Computed values

CuAlTe2 (copper aluminum ditelluride) (Fdd2)
functional: DFT-HSE06
a: 8.583 Å
cell length b: 8.587 Å
cell length c: 12.00 Å
mass density: 5.191 g/cc
nearest-neighbor distance averaged over all atoms: 2.612 Å
observed: CuAlTe2 (chalcopyrite, I-42d): density = 5.5 g/cm³